Simulation summary

one helium atom introduced into the amorphous Ti42Si8N50 structure, averaged over cells, highest saddle of the easiest percolating path / r²SCAN (remark: a learned potential made the glass) / minimum He–host separation: 1.88 angstrom / number of nearest neighbors of He: 3.3